{"formula": "rhombohedral Zn7S6Te", "sg": "R3m, no. 160", "case": "neutral v_S defect (site 4 of 6), 42-atom cell, chemical potentials of the pure elements", "xc": "GGA-PBEsol", "E_f [eV]": 3.80}
{"formula": "NbTi3O8", "sg": "Pmm2", "case": "neutral Ti vacancy (site 3 of 3), 24-atom cell, from the pure elements", "xc": "rev-vdW-DF2", "remark": "doubtful: it includes the strain energy of another functional's geometry", "E_f [eV]": 10.10}
{"formula": "In2Al2N3P", "sg": "P3m1", "case": "neutral P-on-In antisite (4-fold site), 32-atom cell, from the pure elements", "xc": "HSE", "remark": "doubtful: it includes the strain energy of another functional's geometry", "E_f [eV]": -2.05}
{"formula": "Cd4S3Se", "sg": "Pm", "case": "neutral S vacancy (site 3 of 3), 32-atom cell, from the pure elements", "xc": "rev-vdW-DF2", "remark": "doubtful: it includes the strain energy of another functional's geometry", "E_f [eV]": 2.72}
{"formula": "NbIn", "sg": "I4/mmm", "case": "neutral Nb-on-In antisite, 24-atom cell, Nb-rich", "xc": "GGA-PBEsol", "E_f [eV]": 0.98}
{"formula": "Mg2CdZn3S6", "sg": "Cm", "case": "neutral S vacancy (next to 1 Cd, 1 Mg and 2 Zn), 48-atom cell, from the pure elements", "xc": "GGA-PBEsol", "remark": "doubtful: it relaxed to a cell whose proportions differ from the given one's by over 8%", "E_f [eV]": 3.23}
{"formula": "triclinic WMo3S3Se5", "sg": "P1, no. 1", "case": "neutral v_Se defect (site 1 of 5), 24-atom cell, chemical potentials of the pure elements", "xc": "r²SCAN+D3(BJ)", "E_f [eV]": 3.16}
{"formula": "Ti4SnBiN2", "sg": "P-6m2", "case": "neutral Ti vacancy (site 1 of 2), 32-atom cell, from the pure elements", "xc": "SevenNet-l3i5 (machine-learned potential)", "E_f [eV]": 1.62}